Calculated properties

Q: What does transition-state theory on optB88-vdW//r2SCAN+rVV10 give for the reaction O-H* + HfCp(NMe2)3 → O-Hf(C5H5)(NMe2)2* + HNMe2 (HfCp(NMe2)3 = (cyclopentadienyl)tris(dimethylamido)hafnium) at a full inhibitor layer of trimethoxy(phenyl)silane (bound by SiPh(OMe)3 + H* → SiC8H11O2* + CH4O; 2.5 per nm²) on amorphous HfO2 with 6.7 OH per nm² (1.19 nm² cell, gas at 10 Pa) (remark: not checked against measurements; a structure isn't fully relaxed; from a constrained structure, not a true saddle; one patch of a glass that a learned potential made; with estimated vibrations)?
A: The lg(k/s⁻¹) for the reaction starting from the adsorbed state, 250 °C is -50.9.

Q: What does transition-state theory on ωB97M-V//r2SCAN+rVV10 give for the reaction Si-H* + RuCp2 → Si-Ru(C5H5)* + CpH (RuCp2 = bis(cyclopentadienyl)ruthenium) on Si-H-terminated α-cristobalite SiO$_{2}$(101) (4.9 groups/nm²) (10 Pa gas pressure, 1.63 nm² cell) (remark: r2SCAN+rVV10 missed its lab check on sticking probabilities)?
A: The Arrhenius activation energy of the surface reaction starting from the adsorbed state at 250 °C is 2.69 eV, the lg(k/s⁻¹) for the reaction starting from the adsorbed state, 250 °C is -12.4, the log10 of the reverse rate constant in s⁻¹ at 250 °C is 11.4 and the log10 of the reaction probability at 250 °C is -24.4.

Q: What does rev-vdW-DF2//r2SCAN+rVV10 give for the reaction [C8H18O3P]H* + Ru(EtCp)2 → [C8H18O3P]Ru(EtCp)* + EtCpH (Ru(EtCp)2 = bis(ethylcyclopentadienyl)ruthenium) at a full inhibitor layer of octylphosphonic acid (bound by OctPO3H2 → PC8H18O3* + ½ H2; 5.7 per nm²), less one molecule per cell, on bare Ru(0001) (1.57 nm² cell) (remark: not checked against measurements; a product has no bond to the surface, and might desorb; the reference layer relaxed to a lower form)?
A: The reaction energy to the adsorbed products, relative to the separated reactants is 2.17 eV.

Q: What does RPBE//r2SCAN+rVV10 give for the reaction C8H10N* + H2 → PhNMe2 + H* at a full inhibitor layer of N,N-dimethylaniline (bound by PhNMe2 → C8H10N* + ½ H2; 2.0 per nm²) on bare W(110) (1.48 nm² cell) (remark: r2SCAN+rVV10 missed its lab check on layers' densities and losses; other bonds change too)?
A: The reaction energy to the adsorbed products, relative to the separated reactants is -0.77 eV, the reaction energy from the separated reactants to the separated products is -0.98 eV and the desorption energy of the gaseous by-product is -0.20 eV.

Task: estimate the transition-state theory on optB88-vdW//r2SCAN+rVV10 result for the reaction RuO4 → RuO3* + O* (opening one of the surface's Si-Si bonds, with one of its O inserted into a bond of the surface) on Si(100)-2×1:Cl, with a single Cl on every dimer atom (10 Pa gas pressure, 1.18 nm² cell) (remark: r2SCAN+rVV10 missed its lab check on sticking probabilities; a higher saddle may lie on the way; a lower, reacted state exists; a structure isn't fully relaxed).
Answer: log10 of the reaction probability at 250 °C 0.0

Q: What does transition-state theory on rev-vdW-DF2//r2SCAN+rVV10 give for MoCl5 adsorbed on a full inhibitor layer of 1,2-ethanedithiol (bound by ethanedithiol → C2H5S2* + ½ H2; 3.4 per nm²), less one molecule per cell, on clean (100)-oriented TiN surface (10 Pa gas pressure, 1.78 nm² cell) (remark: not checked against measurements; the reference layer relaxed to a lower form; with estimated vibrations)?
A: The log₁₀ of the equilibrium fractional surface coverage of the undissociated molecule at 400 °C, reactions excluded is 0.0.

Task: estimate the optB88-vdW//r2SCAN+rVV10 result for MoO2Cl2 adsorbed on Cu(100) with 0.5 ML Cl in fourfold hollows, c(2×2) (A = 1.01 nm² per cell) (remark: not checked against measurements).
Answer: adsorption energy of the intact molecule, negative when bound -0.49 eV

Task: estimate the r2SCAN+rVV10 result for the reaction MoH(C5H5)2* + H2 → MoH2(C5H5)2* + H* (with that H on an atom that held the fragment, and then MoC10H12 leaves to the gas) on β-Si3N4(0001) with 6.0 OH and 6.0 NH per nm², carrying the product of O-H* + MoCp2H2 → O-MoH(C5H5)2* + H2 (A = 1.50 nm² per cell) (remark: not checked against measurements; the slab has a lower form).
Answer: energy barrier with respect to the adsorbed state 1.41 eV, E$_{TS}$ relative to the separated reactants 1.34 eV, reaction energy to the adsorbed products, relative to the separated reactants -0.35 eV, reaction energy from the separated reactants to the separated products 0.57 eV and desorption energy of the gaseous by-product 0.92 eV

Q: What does optB88-vdW//r2SCAN+rVV10 give for the reaction Si-H* + MoF6 → Si-F* + MoHF5 on dimerized (100) face of Si$_{0.5}$Ge$_{0.5}$ (2×1 reconstruction, every dimer atom singly H-terminated) (A = 1.22 nm² per cell) (remark: r2SCAN+rVV10 missed its lab check on barriers; an electron probably moves on adsorption; one random arrangement of the alloy; the path was followed in a higher electronic state)?
A: The energy barrier with respect to the adsorbed state is 0.96 eV.

Q: What does optB88-vdW//r2SCAN+rVV10 give for the reaction Ru(EtCp)(NC4H4) → Ru(NC4H4)* + EtCp* (Ru(EtCp)(NC4H4) = (ethylcyclopentadienyl)(pyrrolyl)ruthenium) on bare Pt(111) surface (A = 1.07 nm² per cell) (remark: not checked against measurements; its electronic state is in doubt)?
A: The reaction energy to the adsorbed products, relative to the separated reactants is -2.29 eV.